First-principles data

* amorphous InGaZnO4, Ga atom (bonded to 5 O; 2.54 Å from the defect) at interstitial H (charge -1; as a hydroxyl; nearest metals Ga at 2.5 Å, In at 2.6 Å, Zn at 2.8 Å, Zn at 2.9 Å and In at 3.1 Å): HSE06 on r2SCAN geometries (remark: such values missed their lab check; a learned potential made the glass; it may ionize in a larger cell; metals trap two of the electrons, and in HSE06 such forms are almost never as stable as charge +1) ⁷¹Ga C_Q -19.3 MHz
* an isolated pair of neutral Te and Hg atoms, lowest electronic state found, relative to the separate atoms: scalar-relativistic r2SCAN (remark: not checked against measurements) two-body interaction energy at 0.9 Å separation 557.4 eV, two-body interaction energy at 1 Å separation 354.3 eV, two-body interaction energy at 1.1 Å separation 225.8 eV, two-body interaction energy at 1.2 Å separation 144.6 eV, two-body interaction energy at 1.3 Å separation 93.24 eV, two-body interaction energy at 1.4 Å separation 60.42 eV
* adsorbed Cu monomer at a type-B step (triangular microfacet) on Al(111): r2SCAN+rVV10 distance to the closest Al atom at the foot of the step 2.36 Å, magnitude of the Hirshfeld spin moment at the step's foot 0.00 Bohr magnetons
* rutile cell of 8 TiO2 formula units with 2 Ti replaced with Sc and 1 O atom removed, lowest arrangement found, (110) film at +2% biaxial strain, space group Imm2: DFT (LDA) (remark: not checked against measurements; for one orientation of the dopants) strain energy with respect to the stress-free structure 40.6 meV per formula unit, average in-plane stress (tensile positive) 9.8 GPa